Relaxed structures from a DFT study of Ir at the coincidence interface of Mo(001) with TiN(001)

They can include metastable forms and reference structures, such as a clean host or a free molecule. Learned potentials proposed many of the starting structures, and made any amorphous part.

A periodic cell (IrMo73N36Ti36), relaxed in r2SCAN with the first 26 atoms held:
146
Lattice="6.3013 6.3013 0 -6.3013 6.3013 0 -0.3913 -0.3913 23.6406" pbc="T T T"
Ti 0.128 2.231 19.224
N -2.032 6.373 19.151
Ti 2.118 4.221 19.257
N -4.114 4.291 19.339
Ti 0.077 6.375 19.267
Ti -2.03 8.482 19.267
Ti 2.101 8.51 19.252
Ti 0.106 10.506 19.252
Ti -2.035 4.213 19.351
N 0.045 4.298 19.352
N 4.235 4.281 19.358
N 2.178 6.338 19.358
Ti -4.191 6.37 19.351
Ti 4.269 6.372 19.354
N 0.043 8.448 19.354
N -4.107 8.45 19.352
N 0.029 0.049 19.465
N -2.054 2.132 19.465
Mo -3.588 4.816 21.495
Mo -0.289 4.812 21.5
Mo 2.977 5.08 21.509
Mo -3.592 8.115 21.5
Mo -0.277 8.128 21.508
Mo -0.518 1.585 21.584
Mo 3.044 7.966 21.555
Mo -0.438 11.449 21.555
Mo 0.101 2.172 0.986
Mo -3.054 5.32 0.974
Mo 0.088 5.322 0.97
Mo 3.226 5.296 0.977
Mo -3.048 8.459 0.971
Mo 0.083 8.454 0.974
Mo 3.224 8.47 0.994
Mo 0.098 11.597 0.992
Mo -1.472 3.746 2.523
Mo 1.682 3.737 2.515
Mo -4.613 6.885 2.523
Mo -1.468 6.888 2.506
Mo 1.673 6.884 2.526
Mo -1.47 10.03 2.523
Mo 1.679 10.037 2.534
Mo 4.83 6.884 2.571
Mo 0.122 2.163 4.106
Mo -3.03 5.314 4.124
Mo 0.119 5.323 4.12
Mo 3.269 5.307 4.124
Mo -3.019 8.462 4.126
Mo 0.123 8.461 4.141
Mo 3.262 8.462 4.138
Mo 0.121 11.601 4.129
Mo -1.45 3.745 5.663
Mo 1.717 3.742 5.659
Mo -4.587 6.882 5.66
Mo -1.441 6.889 5.69
Mo 1.715 6.884 5.704
Mo 4.848 6.877 5.679
Mo -1.441 10.038 5.693
Mo 1.714 10.041 5.707
Mo 0.148 2.162 7.167
Mo -2.992 5.327 7.269
Mo 3.306 5.297 7.266
Mo 0.149 5.354 7.267
Mo -2.945 8.464 7.275
Mo 0.162 8.461 7.294
Mo 3.27 8.463 7.266
Mo 0.15 11.572 7.268
Mo 1.609 3.596 8.726
Mo -1.281 3.663 8.709
Mo -4.69 7.031 8.724
Mo 5.02 6.963 8.713
Mo 1.844 6.693 8.872
Mo -1.469 6.854 8.899
Mo -1.474 10.077 8.899
Mo 1.849 10.234 8.872
Mo 0.433 8.467 10.046
Ir 3.301 8.461 10.191
Mo 0.163 2.155 10.525
Mo 0.083 5.699 10.632
Mo 0.077 11.239 10.622
Mo -2.583 8.466 10.691
Mo 2.302 4.343 11.018
Mo -2.2 4.472 10.964
Mo 4.102 6.152 10.974
Mo -4.001 6.281 11.015
Ti 0.012 8.463 12.689
N 0.034 6.338 12.836
N -2.073 8.463 12.845
Ti -2.104 2.162 12.877
N 0.011 2.158 12.869
N 0.031 10.588 12.853
Ti 0.028 0.121 12.972
Ti 2.084 2.163 12.992
Ti -4.229 4.161 12.975
Ti 0.031 4.198 12.976
N -2.081 4.258 12.987
N 2.134 4.258 13.035
N -4.168 6.366 13.026
Ti -1.998 6.4 13.001
N 4.222 6.366 13.001
Ti 2.076 6.461 12.978
Ti -1.999 10.527 13.012
N 2.09 8.46 13.052
Ti -2.069 4.24 15.024
Ti -4.17 6.365 15.043
N -2.063 6.354 15.044
Ti 0.043 6.379 15.047
Ti 4.235 6.382 15.044
Ti -2.045 8.466 15.047
N 0.03 8.464 15.045
N 0.033 0.054 15.079
N -2.072 2.16 15.067
Ti 0.03 2.162 15.115
N 2.144 2.159 15.078
N -4.164 4.264 15.066
N 0.031 4.269 15.067
Ti 2.132 4.255 15.062
N 4.241 4.271 15.073
N 2.139 6.363 15.067
Ti 2.113 8.465 15.119
Ti 0.042 10.545 15.073
Ti 0.028 0.06 17.239
N 0.043 2.161 17.187
N -2.055 4.248 17.202
Ti -4.135 4.284 17.194
Ti 0.025 4.279 17.191
N 2.147 4.263 17.185
Ti 4.248 4.291 17.2
N -4.167 6.361 17.209
Ti -2.062 6.352 17.186
N 0.055 6.362 17.181
Ti 2.176 6.361 17.21
N 4.252 6.369 17.221
Ti -4.134 8.442 17.193
N -2.052 8.47 17.179
Ti 0.031 8.45 17.203
N 2.148 8.463 17.207
N 0.047 10.566 17.184
Ti -2.056 2.143 17.253
Mo -1.896 6.494 22.945
Mo 1.26 3.348 22.989
Mo -1.893 3.368 23.026
Mo -5.023 6.497 23.024
Mo 1.236 6.499 22.99
Mo -1.889 9.628 22.988
Mo 1.25 9.636 23.001
Mo 4.398 6.488 23.175

A periodic cell (IrMo73N36Ti36), relaxed in r2SCAN with the first 26 atoms held:
146
Lattice="6.3013 6.3013 0 -6.3013 6.3013 0 -0.3913 -0.3913 23.6406" pbc="T T T"
Ti 0.128 2.231 19.224
N -2.032 6.373 19.151
Ti 2.118 4.221 19.257
N -4.114 4.291 19.339
Ti 0.077 6.375 19.267
Ti -2.03 8.482 19.267
Ti 2.101 8.51 19.252
Ti 0.106 10.506 19.252
Ti -2.035 4.213 19.351
N 0.045 4.298 19.352
N 4.235 4.281 19.358
N 2.178 6.338 19.358
Ti -4.191 6.37 19.351
Ti 4.269 6.372 19.354
N 0.043 8.448 19.354
N -4.107 8.45 19.352
N 0.029 0.049 19.465
N -2.054 2.132 19.465
Mo -3.588 4.816 21.495
Mo -0.289 4.812 21.5
Mo 2.977 5.08 21.509
Mo -3.592 8.115 21.5
Mo -0.277 8.128 21.508
Mo -0.518 1.585 21.584
Mo 3.044 7.966 21.555
Mo -0.438 11.449 21.555
Mo 0.069 2.139 0.987
Mo -3.088 5.286 0.975
Mo 0.056 5.29 0.971
Mo 3.195 5.264 0.975
Mo -3.081 8.425 0.97
Mo 0.048 8.419 0.972
Mo 3.19 8.435 0.992
Mo 0.064 11.562 0.991
Mo -1.522 3.697 2.524
Mo 1.635 3.689 2.515
Mo -4.662 6.834 2.523
Mo -1.519 6.839 2.508
Mo 1.625 6.836 2.526
Mo -1.52 9.979 2.523
Mo 1.628 9.985 2.532
Mo 4.779 6.834 2.57
Mo 0.057 2.098 4.107
Mo -3.097 5.247 4.123
Mo 3.207 5.244 4.124
Mo 0.056 5.255 4.129
Mo -3.084 8.398 4.121
Mo 0.054 8.392 4.14
Mo 3.195 8.398 4.129
Mo 0.057 11.535 4.133
Mo -1.528 3.667 5.662
Mo 1.64 3.668 5.661
Mo -4.668 6.801 5.661
Mo -1.524 6.804 5.7
Mo 1.635 6.803 5.703
Mo 4.774 6.799 5.675
Mo -1.518 9.959 5.694
Mo 1.629 9.958 5.695
Mo 0.056 2.071 7.169
Mo -3.109 5.211 7.267
Mo 0.056 5.249 7.269
Mo 3.22 5.209 7.264
Mo -3.052 8.369 7.267
Mo 0.054 8.351 7.296
Mo 3.164 8.368 7.265
Mo 0.055 11.465 7.274
Mo -1.444 3.502 8.708
Mo 1.558 3.5 8.711
Mo -4.813 6.909 8.726
Mo 4.923 6.911 8.73
Mo -1.719 6.675 8.876
Mo 1.829 6.672 8.872
Mo -1.556 9.994 8.899
Mo 1.669 9.991 8.892
Mo 0.059 8.087 10.043
Ir 0.056 5.223 10.19
Mo 0.053 2.048 10.525
Mo -2.715 8.445 10.623
Mo 2.826 8.441 10.628
Mo 0.062 11.094 10.697
Mo -2.255 4.41 10.967
Mo 2.367 4.418 10.969
Mo -4.065 6.215 11.016
Mo 4.18 6.216 11.023
Ti 0.062 8.512 12.691
N -2.065 8.487 12.835
N 0.056 2.2 12.868
Ti 0.061 4.316 12.887
N 2.185 8.485 12.851
N 0.058 10.594 12.861
Ti 0.057 0.134 12.989
Ti -1.983 2.187 12.973
Ti 2.097 2.19 12.975
Ti -4.18 4.217 13.015
N -2.038 4.298 12.988
N 2.156 4.299 12.997
N -4.147 6.385 13.026
Ti -1.94 6.446 12.966
N 0.06 6.434 13.033
Ti 2.062 6.446 12.975
N 4.264 6.385 13.039
Ti -2.006 10.521 13.011
Ti -2.023 4.284 15.025
Ti 2.138 4.286 15.044
Ti -4.151 6.385 15.043
N -2.043 6.383 15.037
Ti -2.022 8.48 15.047
N 0.06 8.492 15.041
N 0.059 0.075 15.091
N -2.048 2.185 15.079
Ti 0.058 2.188 15.116
N 2.166 2.184 15.065
N -4.134 4.282 15.073
N 0.057 4.291 15.052
N 4.254 4.282 15.073
Ti 0.063 6.408 15.099
N 2.162 6.385 15.067
Ti 4.265 6.387 15.063
Ti 2.141 8.479 15.073
Ti 0.059 10.565 15.071
Ti 0.04 0.067 17.24
Ti -2.045 2.155 17.24
N 0.057 2.172 17.186
Ti -4.122 4.29 17.183
N -2.043 4.26 17.201
Ti 0.039 4.29 17.204
N 2.158 4.273 17.18
Ti 4.257 4.3 17.199
N -4.154 6.372 17.207
Ti -2.055 6.363 17.193
N 0.065 6.376 17.204
Ti 2.19 6.371 17.21
N 4.264 6.378 17.226
Ti -4.125 8.457 17.191
N -2.042 8.481 17.181
Ti 0.046 8.464 17.203
N 2.162 8.474 17.184
N 0.059 10.576 17.182
Mo -1.912 6.476 22.947
Mo 1.239 3.327 22.988
Mo -1.908 3.353 23.027
Mo -5.037 6.479 23.025
Mo 1.222 6.48 22.988
Mo -1.907 9.611 22.986
Mo 1.234 9.617 22.997
Mo 4.384 6.471 23.175

A periodic cell (IrMo73N36Ti36), relaxed in r2SCAN with the first 26 atoms held:
146
Lattice="6.3013 6.3013 0 -6.3013 6.3013 0 -0.3913 -0.3913 23.6406" pbc="T T T"
Ti 0.128 2.231 19.224
N -2.032 6.373 19.151
Ti 2.118 4.221 19.257
N -4.114 4.291 19.339
Ti 0.077 6.375 19.267
Ti -2.03 8.482 19.267
Ti 2.101 8.51 19.252
Ti 0.106 10.506 19.252
Ti -2.035 4.213 19.351
N 0.045 4.298 19.352
N 4.235 4.281 19.358
N 2.178 6.338 19.358
Ti -4.191 6.37 19.351
Ti 4.269 6.372 19.354
N 0.043 8.448 19.354
N -4.107 8.45 19.352
N 0.029 0.049 19.465
N -2.054 2.132 19.465
Mo -3.588 4.816 21.495
Mo -0.289 4.812 21.5
Mo 2.977 5.08 21.509
Mo -3.592 8.115 21.5
Mo -0.277 8.128 21.508
Mo -0.518 1.585 21.584
Mo 3.044 7.966 21.555
Mo -0.438 11.449 21.555
Mo 0.067 2.172 0.99
Mo -3.088 5.318 0.976
Mo 0.054 5.323 0.973
Mo 3.193 5.298 0.979
Mo -3.082 8.458 0.974
Mo 0.047 8.454 0.975
Mo 3.19 8.469 0.995
Mo 0.065 11.597 0.995
Mo -1.521 3.745 2.529
Mo 1.633 3.736 2.519
Mo -4.661 6.882 2.527
Mo -1.517 6.888 2.508
Mo 1.625 6.883 2.527
Mo -1.521 10.03 2.524
Mo 1.629 10.034 2.535
Mo 4.782 6.884 2.574
Mo 0.059 2.161 4.115
Mo -3.096 5.312 4.127
Mo 0.053 5.32 4.131
Mo 3.202 5.311 4.131
Mo -3.089 8.463 4.13
Mo 0.055 8.46 4.144
Mo 3.198 8.464 4.14
Mo 0.054 11.604 4.138
Mo -1.519 3.735 5.671
Mo 1.642 3.743 5.667
Mo -4.665 6.879 5.669
Mo -1.523 6.882 5.69
Mo 1.632 6.886 5.698
Mo 4.772 6.873 5.684
Mo -1.522 10.04 5.687
Mo 1.634 10.039 5.696
Mo 0.051 2.167 7.192
Mo -3.087 5.306 7.271
Mo 3.196 5.319 7.267
Mo 0.054 5.356 7.291
Mo -3.074 8.443 7.288
Mo 0.05 8.465 7.28
Mo 3.165 8.463 7.29
Mo 0.075 11.593 7.288
Mo -1.413 3.634 8.742
Mo 1.512 3.599 8.74
Mo 4.921 7.005 8.745
Mo -4.758 6.976 8.796
Mo -1.621 10.135 8.808
Mo -1.617 6.789 8.876
Mo 1.736 6.782 8.882
Mo 1.738 10.141 8.869
Mo 0.089 8.445 10.026
Mo 0.003 2.207 10.537
Mo 0.052 5.674 10.631
Mo 2.854 8.468 10.625
Mo -2.564 8.59 10.722
Mo -0.068 11.066 10.727
Mo -2.21 4.424 10.969
Mo 2.311 4.365 11.002
Mo 4.158 6.206 11.008
Ir -4.052 6.268 11.026
Ti 0.06 8.464 12.594
N 0.057 6.342 12.83
N 2.179 8.461 12.845
N 0.055 2.156 12.872
N -2.052 8.464 12.864
N 0.054 10.571 12.881
Ti 0.08 0.11 12.963
Ti 2.106 2.139 12.968
Ti -1.988 2.168 12.962
Ti -4.199 4.232 12.99
Ti 0.051 4.202 12.966
N -2.054 4.272 13.008
N 2.152 4.263 13.032
Ti -2.014 6.416 12.979
Ti 2.1 6.422 13
N 4.259 6.368 13.036
Ti -1.996 10.516 13.022
N -4.141 6.357 13.083
Ti -2.045 4.259 15.042
N -2.042 6.362 15.034
Ti 0.061 6.382 15.04
Ti -2.02 8.464 15.04
N 0.062 8.462 15.025
N -2.052 2.163 15.083
Ti 0.058 2.161 15.109
N -4.143 4.26 15.063
N 0.053 4.272 15.07
Ti 2.15 4.259 15.069
N 4.258 4.265 15.082
N -6.247 6.353 15.084
Ti -4.148 6.363 15.082
N 2.16 6.364 15.066
Ti 4.261 6.37 15.069
N -4.134 8.463 15.071
Ti 2.138 8.463 15.066
Ti 0.059 10.54 15.064
Ti 0.037 0.058 17.248
Ti -2.048 2.145 17.244
N 0.055 2.161 17.188
N -2.044 4.25 17.206
Ti -4.123 4.275 17.188
Ti 0.036 4.282 17.195
N 2.157 4.263 17.184
Ti 4.258 4.29 17.205
N -4.154 6.36 17.208
Ti -2.046 6.354 17.19
N 0.064 6.365 17.179
Ti 2.183 6.364 17.196
N 4.262 6.368 17.226
Ti -4.123 8.446 17.197
Ti 0.047 8.449 17.199
N -2.039 8.471 17.181
N 2.159 8.464 17.181
N 0.059 10.562 17.184
Mo -1.914 6.492 22.946
Mo 1.241 3.345 22.99
Mo -1.909 3.367 23.028
Mo -5.038 6.496 23.027
Mo 1.222 6.498 22.988
Mo -1.907 9.627 22.988
Mo 1.233 9.637 22.999
Mo 4.382 6.487 23.176

A periodic cell (IrMo73N36Ti36), relaxed in r2SCAN with the first 26 atoms held:
146
Lattice="6.3013 6.3013 0 -6.3013 6.3013 0 -0.3913 -0.3913 23.6406" pbc="T T T"
Ti 0.128 2.231 19.224
N -2.032 6.373 19.151
Ti 2.118 4.221 19.257
N -4.114 4.291 19.339
Ti 0.077 6.375 19.267
Ti -2.03 8.482 19.267
Ti 2.101 8.51 19.252
Ti 0.106 10.506 19.252
Ti -2.035 4.213 19.351
N 0.045 4.298 19.352
N 4.235 4.281 19.358
N 2.178 6.338 19.358
Ti -4.191 6.37 19.351
Ti 4.269 6.372 19.354
N 0.043 8.448 19.354
N -4.107 8.45 19.352
N 0.029 0.049 19.465
N -2.054 2.132 19.465
Mo -3.588 4.816 21.495
Mo -0.289 4.812 21.5
Mo 2.977 5.08 21.509
Mo -3.592 8.115 21.5
Mo -0.277 8.128 21.508
Mo -0.518 1.585 21.584
Mo 3.044 7.966 21.555
Mo -0.438 11.449 21.555
Mo 0.067 2.171 0.989
Mo -3.088 5.319 0.981
Mo 0.054 5.321 0.976
Mo 3.194 5.297 0.981
Mo -3.083 8.459 0.978
Mo 0.048 8.452 0.976
Mo 3.191 8.469 0.999
Mo 0.064 11.596 0.998
Mo -1.522 3.745 2.533
Mo 1.634 3.737 2.525
Mo -4.662 6.882 2.533
Mo -1.518 6.886 2.515
Mo 1.623 6.884 2.533
Mo -1.521 10.028 2.532
Mo 1.63 10.034 2.542
Mo 4.779 6.883 2.581
Mo 0.057 2.162 4.106
Mo -3.095 5.31 4.138
Mo 0.055 5.322 4.133
Mo 3.204 5.308 4.138
Mo -3.085 8.46 4.134
Mo 0.054 8.46 4.146
Mo 3.195 8.461 4.142
Mo 0.056 11.6 4.142
Mo -1.532 3.746 5.677
Mo 1.643 3.748 5.675
Mo -4.66 6.872 5.676
Mo -1.524 6.882 5.703
Mo 1.635 6.881 5.705
Mo 4.766 6.87 5.693
Mo -1.524 10.04 5.706
Mo 1.632 10.038 5.709
Mo 0.057 2.161 7.135
Mo -3.094 5.311 7.295
Mo 0.056 5.333 7.298
Mo 3.206 5.308 7.291
Mo -3.073 8.462 7.298
Mo 0.053 8.458 7.266
Mo 3.185 8.461 7.296
Mo 0.055 11.589 7.299
Mo -1.34 3.558 8.77
Mo 1.452 3.559 8.771
Mo -4.848 7.062 8.766
Mo 4.959 7.064 8.771
Mo -1.625 6.783 8.875
Mo 1.737 6.778 8.87
Mo -1.627 10.14 8.874
Mo 1.739 10.141 8.869
Mo 0.06 8.464 9.983
Mo 0.062 5.718 10.643
Mo -2.704 8.465 10.632
Mo 2.807 8.46 10.639
Mo 0.057 11.214 10.637
Ir 0.062 2.157 10.785
Mo -2.186 4.399 10.985
Mo 2.298 4.407 10.987
Mo -4.007 6.215 10.984
Mo 4.117 6.221 10.992
Ti 0.06 8.464 12.539
N 0.058 6.356 12.826
N -2.049 8.462 12.822
N 2.164 8.46 12.84
N 0.056 10.568 12.84
N 0.056 2.158 12.92
Ti 0.057 0.104 12.974
Ti -1.999 2.16 12.975
Ti 2.111 2.162 12.98
Ti -4.201 4.203 13.005
Ti 0.059 4.212 12.979
N -2.042 4.26 13.007
N 2.158 4.261 13.015
N -4.144 6.362 13.007
Ti -1.985 6.419 12.992
Ti 2.103 6.419 13.007
N 4.259 6.362 13.019
Ti -1.986 10.506 13.004
Ti -2.038 4.254 15.045
Ti -4.149 6.365 15.045
N -2.045 6.36 15.036
Ti 0.059 6.385 15.037
Ti -2.019 8.465 15.038
N 0.059 8.463 15.036
N -2.052 2.16 15.083
Ti 0.056 2.16 15.143
N -4.141 4.264 15.065
N 0.056 4.271 15.071
Ti 2.153 4.256 15.063
N 4.259 4.265 15.066
N -6.244 6.353 15.083
N 2.161 6.362 15.067
Ti 4.265 6.367 15.064
N -4.133 8.46 15.07
Ti 2.136 8.464 15.063
Ti 0.058 10.54 15.062
Ti 0.041 0.054 17.241
Ti -2.05 2.143 17.241
N 0.056 2.16 17.19
Ti -4.126 4.279 17.175
N -2.045 4.25 17.206
Ti 0.038 4.286 17.193
N 2.159 4.263 17.184
Ti 4.26 4.287 17.193
N -4.155 6.36 17.206
Ti -2.049 6.355 17.182
N 0.066 6.366 17.179
Ti 2.183 6.364 17.193
N 4.262 6.366 17.226
Ti -4.12 8.442 17.192
Ti 0.045 8.45 17.199
N -2.039 8.471 17.179
N 2.158 8.464 17.182
N 0.059 10.562 17.182
Mo -1.914 6.492 22.95
Mo 1.24 3.344 22.993
Mo -1.91 3.367 23.03
Mo -5.039 6.496 23.029
Mo 1.223 6.497 22.992
Mo -1.908 9.629 22.991
Mo 1.232 9.637 23.003
Mo 4.384 6.488 23.18

A slab (IrMo74N36Ti36), relaxed in r2SCAN with the first 26 atoms held:
147
Lattice="6.3013 6.3013 0 -6.3013 6.3013 0 0 0 35.49" pbc="T T F"
Ti 0.128 2.231 12.841
N -2.032 6.373 12.768
Ti 2.118 4.221 12.874
Ti 0.077 6.375 12.884
Ti -2.03 8.482 12.884
Ti 2.101 8.51 12.869
Ti 0.106 10.506 12.869
Ti -2.035 4.213 12.968
N -4.114 4.291 12.956
N 0.045 4.298 12.969
N 4.235 4.281 12.975
N 2.178 6.338 12.975
Ti -4.191 6.37 12.968
Ti 4.269 6.372 12.971
N 0.043 8.448 12.971
N -4.107 8.45 12.969
N 0.029 0.049 13.082
N -2.054 2.132 13.082
Mo -3.588 4.816 15.112
Mo -0.289 4.812 15.117
Mo 2.977 5.08 15.126
Mo -3.592 8.115 15.117
Mo -0.277 8.128 15.126
Mo -0.518 1.585 15.201
Mo 3.044 7.966 15.172
Mo -0.438 11.449 15.172
N 0.052 2.156 6.526
N -2.043 4.259 6.495
N 2.16 4.264 6.509
N -4.146 6.362 6.495
N 0.057 6.362 6.499
N 4.257 6.362 6.512
N -2.044 8.463 6.498
N 2.162 8.458 6.517
N 0.053 10.567 6.518
Ti 0.056 0.06 6.684
Ti -2.044 2.161 6.684
Ti 2.158 2.159 6.675
Ti -4.143 4.262 6.677
Ti 0.054 4.263 6.675
Ti 4.256 4.261 6.678
Ti -2.045 6.361 6.652
Ti 2.158 6.36 6.679
Ti 0.056 8.46 6.673
N -2.045 6.361 8.646
N 0.056 0.061 8.691
N -2.043 2.16 8.691
Ti 0.06 2.164 8.718
N 2.158 2.157 8.674
N -4.142 4.264 8.68
Ti -2.045 4.257 8.668
N 0.053 4.263 8.674
Ti 2.15 4.254 8.69
N 4.259 4.261 8.678
Ti -4.149 6.361 8.668
Ti 0.061 6.362 8.677
N 2.158 6.363 8.679
Ti 4.259 6.363 8.691
Ti -2.043 8.465 8.676
N 0.055 8.46 8.669
Ti 2.152 8.468 8.702
Ti 0.062 10.557 8.701
Ti 0.039 0.058 10.831
Ti -2.046 2.144 10.834
N 0.057 2.162 10.809
N -2.043 4.249 10.832
Ti -4.121 4.285 10.79
Ti 0.038 4.279 10.781
N 2.156 4.259 10.808
Ti 4.254 4.294 10.809
Ti -2.057 6.348 10.799
N -4.156 6.362 10.831
N 0.064 6.363 10.81
Ti 2.19 6.358 10.807
Ti -4.126 8.443 10.781
N -2.042 8.47 10.81
Ti 0.047 8.452 10.769
N 2.158 8.463 10.813
N 0.058 10.563 10.813
N 4.263 6.367 10.853
Mo 1.241 3.347 16.611
Mo -1.91 3.366 16.646
Mo -5.042 6.497 16.649
Mo -1.914 6.491 16.56
Mo 1.223 6.499 16.607
Mo -1.908 9.628 16.604
Mo 1.231 9.637 16.622
Mo 4.382 6.487 16.803
Mo -3.482 4.925 18.233
Mo -0.34 4.931 18.231
Mo 2.799 4.907 18.236
Mo -3.477 8.068 18.232
Mo -0.345 8.061 18.229
Mo 2.793 8.078 18.249
Mo -0.33 11.201 18.25
Mo -0.328 1.779 18.259
Mo 1.236 3.344 19.791
Mo -1.915 3.352 19.792
Mo -5.058 6.492 19.796
Mo -1.914 6.496 19.766
Mo 1.228 6.49 19.788
Mo -1.917 9.637 19.778
Mo 1.235 9.642 19.803
Mo 4.386 6.493 19.852
Mo -0.34 1.768 21.397
Mo -3.489 4.917 21.38
Mo -0.341 4.918 21.388
Mo 2.809 4.914 21.393
Mo -3.49 8.067 21.387
Mo -0.344 8.066 21.382
Mo 2.809 8.069 21.391
Mo -0.34 11.216 21.388
Mo -1.915 3.341 22.934
Mo 1.234 3.346 22.946
Mo -5.07 6.494 22.94
Mo -1.916 6.491 22.945
Mo -1.92 9.644 22.93
Mo 1.235 6.496 22.958
Mo 4.382 6.491 22.972
Mo 1.234 9.639 22.973
Mo -0.357 1.764 24.535
Mo -3.492 4.907 24.522
Mo -0.356 4.925 24.548
Mo 2.819 4.922 24.546
Mo -3.474 8.062 24.536
Mo -0.342 8.072 24.537
Mo 2.805 8.072 24.538
Mo -0.341 11.205 24.522
Mo -1.937 3.34 26.109
Mo 1.233 3.364 26.083
Mo -5.069 6.486 26.064
Mo -1.916 6.513 26.137
Mo 1.231 6.483 26.098
Mo 4.381 6.513 26.146
Mo -1.9 9.641 26.105
Mo 1.232 9.624 26.163
Mo -3.515 4.964 27.582
Mo -0.431 8.129 27.601
Mo 2.88 8.125 27.595
Mo -0.305 11.275 27.582
Mo -0.276 1.771 27.665
Mo -0.47 4.844 27.65
Mo 2.929 4.836 27.651
Mo -3.552 8.064 27.662
Ir 1.23 6.415 28.705
Mo 1.227 3.451 28.933
Mo -5.065 6.554 28.975

A slab (IrMo73N36Ti36), relaxed in r2SCAN with the first 26 atoms held:
146
Lattice="6.3013 6.3013 0 -6.3013 6.3013 0 0 0 35.49" pbc="T T F"
Ti 0.128 2.231 12.841
N -2.032 6.373 12.768
Ti 2.118 4.221 12.874
Ti 0.077 6.375 12.884
Ti -2.03 8.482 12.884
Ti 2.101 8.51 12.869
Ti 0.106 10.506 12.869
Ti -2.035 4.213 12.968
N -4.114 4.291 12.956
N 0.045 4.298 12.969
N 4.235 4.281 12.975
N 2.178 6.338 12.975
Ti -4.191 6.37 12.968
Ti 4.269 6.372 12.971
N 0.043 8.448 12.971
N -4.107 8.45 12.969
N 0.029 0.049 13.082
N -2.054 2.132 13.082
Mo -3.588 4.816 15.112
Mo -0.289 4.812 15.117
Mo 2.977 5.08 15.126
Mo -3.592 8.115 15.117
Mo -0.277 8.128 15.126
Mo -0.518 1.585 15.201
Mo 3.044 7.966 15.172
Mo -0.438 11.449 15.172
N 0.052 2.156 6.526
N -2.043 4.259 6.495
N 2.16 4.264 6.509
N -4.146 6.362 6.495
N 0.057 6.362 6.499
N 4.257 6.362 6.512
N -2.044 8.463 6.498
N 2.162 8.458 6.517
N 0.053 10.567 6.518
Ti 0.056 0.06 6.684
Ti -2.044 2.161 6.684
Ti 2.158 2.158 6.675
Ti -4.143 4.262 6.677
Ti 0.055 4.263 6.675
Ti 4.256 4.261 6.678
Ti -2.044 6.361 6.652
Ti 2.158 6.36 6.679
Ti 0.056 8.46 6.673
N -2.045 6.361 8.646
N 0.056 0.06 8.691
N -2.043 2.16 8.691
Ti 0.06 2.164 8.718
N 2.158 2.157 8.674
N -4.142 4.264 8.68
Ti -2.045 4.257 8.668
N 0.053 4.262 8.674
Ti 2.15 4.254 8.69
N 4.259 4.261 8.678
Ti -4.149 6.361 8.668
Ti 0.061 6.362 8.676
N 2.157 6.363 8.679
Ti 4.259 6.363 8.691
Ti -2.043 8.465 8.676
N 0.055 8.46 8.669
Ti 2.152 8.468 8.702
Ti 0.062 10.557 8.701
Ti 0.039 0.058 10.831
Ti -2.046 2.143 10.833
N 0.057 2.162 10.809
N -2.043 4.249 10.832
Ti -4.121 4.285 10.791
Ti 0.038 4.279 10.782
N 2.156 4.259 10.808
Ti 4.254 4.294 10.809
Ti -2.058 6.348 10.799
N -4.156 6.362 10.831
N 0.064 6.363 10.81
Ti 2.19 6.358 10.807
Ti -4.126 8.443 10.782
N -2.042 8.47 10.81
Ti 0.047 8.452 10.77
N 2.158 8.463 10.813
N 0.058 10.563 10.813
N 4.263 6.367 10.853
Mo 1.24 3.344 16.611
Mo -5.041 6.494 16.65
Mo -1.915 6.49 16.562
Mo 1.223 6.497 16.611
Mo -1.908 9.626 16.608
Mo 1.231 9.636 16.624
Mo -1.911 3.364 16.65
Mo 4.382 6.486 16.805
Mo -3.483 4.922 18.234
Mo -0.34 4.927 18.23
Mo 2.8 4.903 18.234
Mo -3.478 8.065 18.231
Mo -0.347 8.058 18.228
Mo 2.794 8.075 18.247
Mo -0.327 1.775 18.259
Mo -0.329 11.198 18.25
Mo -1.915 3.347 19.8
Mo 1.236 3.34 19.79
Mo -5.058 6.489 19.8
Mo -1.915 6.49 19.768
Mo 1.228 6.487 19.793
Mo -1.918 9.631 19.785
Mo 1.234 9.64 19.808
Mo 4.387 6.488 19.853
Mo -0.342 1.765 21.394
Mo -3.492 4.913 21.383
Mo -0.34 4.916 21.381
Mo 2.807 4.912 21.386
Mo -3.489 8.065 21.384
Mo -0.344 8.061 21.376
Mo 2.809 8.064 21.383
Mo -0.34 11.212 21.391
Mo -1.918 3.336 22.946
Mo 1.233 3.339 22.936
Mo -1.917 6.489 22.944
Mo -1.917 9.64 22.942
Mo -5.07 6.484 22.956
Mo 1.234 6.493 22.966
Mo 4.382 6.489 22.973
Mo 1.233 9.637 22.979
Mo -0.355 1.76 24.54
Mo -3.497 4.898 24.53
Mo -0.345 4.931 24.528
Mo 2.809 4.928 24.526
Mo -3.48 8.059 24.54
Mo -0.333 8.064 24.522
Mo 2.795 8.067 24.519
Mo -0.339 11.2 24.531
Mo -1.93 3.337 26.108
Mo 1.233 3.333 26.069
Mo -5.068 6.478 26.095
Mo -1.923 6.471 26.125
Mo 4.382 6.472 26.137
Mo -1.904 9.638 26.109
Mo 1.231 6.503 26.158
Mo 1.233 9.666 26.188
Mo 3.001 8.023 27.541
Mo -0.407 1.864 27.637
Mo 2.727 4.837 27.597
Mo -3.469 4.887 27.591
Mo -0.272 4.868 27.598
Mo -0.563 7.994 27.552
Mo -3.416 8.156 27.638
Mo -0.367 11.201 27.587
Ir -5.062 6.526 28.75
Mo 1.224 3.282 28.953
